Calculated properties

- baddeleyite-type HfO2, W_Hf-Sn_Hf pair, charge +1, spin 1/2, about C1 symmetry, nucleus: O with 1 W at 2.01 Å and 2 Hf at 2.17 to 2.24 Å, 2.01 Å from the atom with the most spin: HSE06 hybrid DFT isotropic ¹⁷O HFCC 0.44 MHz, electron–nuclear dipolar coupling constant T for ¹⁷O (A∥ = A_iso + 2T) -6.45 MHz, ¹⁷O quadrupole coupling constant -3.13 MHz, electric field gradient asymmetry parameter 0.50, net spin within the atom's Voronoi cell 0.042 electrons, p-orbital spin population in the atom's PAW sphere 0.015 electrons
- product complex for the gas-phase silylation reaction Al(CH3)2Cl + Si2Cl6 → Al(SiCl3)(CH3)Cl + SiCl3CH3, singlet: r2SCAN-D4//ωB97X-D3(BJ) (remark: not checked against measurements) enthalpy change from the free reactants at 298 K -63.8 kJ mol⁻¹